## Ca3Au4Ge2 (space group C2/m)
DFT (r2SCAN) results
minimum gold–germanium bond distance d_min: 2.57 Å
minimum calcium–gold bond distance d_min: 3.08 Å

## BaSrSn6 (space group R-3m)
DFT (r2SCAN) results
nearest-neighbour spacing d(Sn–Sn): 3.00 Å
minimum strontium–tin bond distance d_min: 3.47 Å
minimum barium–tin bond distance d_min: 3.61 Å

## C16H15ClN2OS (space group P-1)
r2SCAN+rVV10 results
minimum carbon–chlorine bond distance d_min: 1.73 Å

## Au4InAl (space group C2/m)
DFT (r2SCAN) results
nearest-neighbour spacing d(Au–Au): 2.69 Å
minimum gold–aluminum bond distance d_min: 2.71 Å
minimum gold–indium bond distance d_min: 2.90 Å

## Ag5AuTe3 (space group C2/c)
DFT (r2SCAN) results
minimum silver–tellurium bond distance d_min: 2.85 Å
minimum gold–tellurium bond distance d_min: 2.88 Å

## Ca2Pd2Si (space group Fdd2)
DFT (r2SCAN) results
minimum palladium–silicon bond distance d_min: 2.43 Å
minimum calcium–palladium bond distance d_min: 3.00 Å

## RbHTeOF4 (space group C2/c)
DFT (r2SCAN) results
minimum hydrogen–oxygen bond distance d_min: 0.98 Å
minimum hydrogen–fluorine bond distance d_min: 1.65 Å
minimum tellurium–oxygen bond distance d_min: 1.91 Å
minimum tellurium–fluorine bond distance d_min: 1.98 Å
minimum rubidium–fluorine bond distance d_min: 2.84 Å

## Ca5Au4Zn (space group P4/mmm)
DFT (r2SCAN) results
minimum calcium–gold bond distance d_min: 3.11 Å
minimum calcium–zinc bond distance d_min: 3.16 Å

## C28H24N6NiO4S4 (space group P-1)
r2SCAN+rVV10 results
minimum hydrogen–oxygen bond distance d_min: 0.98 Å
minimum hydrogen–carbon bond distance d_min: 1.08 Å
minimum nitrogen–carbon bond distance d_min: 1.16 Å
minimum carbon–oxygen bond distance d_min: 1.34 Å
nearest-neighbour spacing d(C–C): 1.37 Å
minimum carbon–sulfur bond distance d_min: 1.73 Å

## FrFe2S3 (space group Cmcm)
r2SCAN+rVV10 results
minimum iron–sulfur bond distance d_min: 2.21 Å
minimum francium–sulfur bond distance d_min: 3.64 Å

## C6H12O4 (space group P2/c)
r2SCAN+rVV10 results
minimum carbon–hydrogen bond distance d_min: 1.09 Å
minimum carbon–oxygen bond distance d_min: 1.43 Å

## Fe3Pt2 (space group I4/mmm)
DFT (r2SCAN) results
nearest-neighbour spacing d(Fe–Fe): 2.56 Å
minimum iron–platinum bond distance d_min: 2.65 Å

## Rb2VCl6 (space group Immm)
r2SCAN+U+rVV10 results
minimum vanadium–chlorine bond distance d_min: 2.31 Å
minimum rubidium–chlorine bond distance d_min: 3.43 Å

## SrIrIn3Ga (space group Pmma)
DFT (r2SCAN) results
minimum iridium–indium bond distance d_min: 2.59 Å
minimum iridium–gallium bond distance d_min: 2.67 Å
minimum strontium–gallium bond distance d_min: 3.30 Å

## Y2ZrCu (space group P4/mmm)
DFT (r2SCAN) results
minimum yttrium–copper bond distance d_min: 3.00 Å
minimum yttrium–zirconium bond distance d_min: 3.39 Å

## CaCu8Zn3 (space group P3m1)
DFT (r2SCAN) results
nearest-neighbour spacing d(Cu–Cu): 2.38 Å
minimum copper–zinc bond distance d_min: 2.66 Å
minimum calcium–copper bond distance d_min: 2.86 Å

## Ra5CmO6 (space group C2/m)
DFT (r2SCAN) results
nearest-neighbour distance d(Cm–O): 2.42 Å
minimum radium–oxygen bond distance d_min: 2.75 Å

## Ag3BS4 (space group Pmn2_1)
DFT (r2SCAN) results
minimum boron–sulfur bond distance d_min: 1.90 Å
minimum silver–sulfur bond distance d_min: 2.46 Å

## MgTi11O20 (space group Pm)
r2SCAN+U results
minimum titanium–oxygen bond distance d_min: 1.82 Å
minimum magnesium–oxygen bond distance d_min: 2.00 Å

## LiLuPdSi (space group F-43m)
DFT (r2SCAN) results
minimum lithium–lutetium bond distance d_min: 2.74 Å
minimum lithium–silicon bond distance d_min: 2.74 Å
minimum lutetium–palladium bond distance d_min: 2.74 Å

## NaBr2F8 (space group I422)
DFT (r2SCAN) results
minimum bromine–fluorine bond distance d_min: 1.88 Å
minimum sodium–fluorine bond distance d_min: 2.46 Å

## Fe2Pd9Te (space group P4/mmm)
DFT (r2SCAN) results
minimum iron–palladium bond distance d_min: 2.71 Å
nearest-neighbour spacing d(Pd–Pd): 2.71 Å
minimum palladium–tellurium bond distance d_min: 2.77 Å

## NaCmSiO4 (space group Pnma)
DFT (r2SCAN) results
minimum silicon–oxygen bond distance d_min: 1.61 Å
nearest-neighbour distance d(Cm–O): 2.29 Å
minimum sodium–oxygen bond distance d_min: 2.37 Å

## VFeBeAl (space group F-43m)
DFT (r2SCAN) results
minimum iron–aluminum bond distance d_min: 2.43 Å
minimum vanadium–beryllium bond distance d_min: 2.43 Å
minimum vanadium–iron bond distance d_min: 2.43 Å

## CuMg2TeO6 (space group P1)
r2SCAN+U results
minimum tellurium–oxygen bond distance d_min: 1.89 Å
minimum copper–oxygen bond distance d_min: 1.95 Å
minimum magnesium–oxygen bond distance d_min: 1.99 Å

## CsPbI2Br (space group I4/mcm)
r2SCAN+rVV10 results
minimum lead–bromine bond distance d_min: 2.98 Å
minimum lead–iodine bond distance d_min: 3.16 Å
minimum cesium–iodine bond distance d_min: 3.89 Å

## Fr6I5Br (space group C2/m)
r2SCAN+rVV10 results
minimum francium–bromine bond distance d_min: 3.74 Å
minimum francium–iodine bond distance d_min: 3.87 Å

## RhPdZnIn (space group F-43m)
DFT (r2SCAN) results
minimum palladium–zinc bond distance d_min: 2.71 Å
minimum rhodium–indium bond distance d_min: 2.71 Å
minimum rhodium–zinc bond distance d_min: 2.71 Å

## Rb2GdGaSi4O12 (space group C2/c)
DFT (r2SCAN) results
minimum silicon–oxygen bond distance d_min: 1.60 Å
minimum gallium–oxygen bond distance d_min: 1.81 Å
minimum gadolinium–oxygen bond distance d_min: 2.26 Å
minimum rubidium–oxygen bond distance d_min: 2.85 Å

## Cs2TlCu2Cl6 (space group C2/m)
r2SCAN+rVV10 results
minimum copper–chlorine bond distance d_min: 2.19 Å
minimum thallium–chlorine bond distance d_min: 3.06 Å
minimum cesium–chlorine bond distance d_min: 3.46 Å

## PdPtCuAl (space group Pmmm)
DFT (r2SCAN) results
minimum palladium–copper bond distance d_min: 2.63 Å
minimum platinum–aluminum bond distance d_min: 2.63 Å

## CaPdTe (space group P-6m2)
DFT (r2SCAN) results
minimum palladium–tellurium bond distance d_min: 2.63 Å
minimum calcium–palladium bond distance d_min: 3.33 Å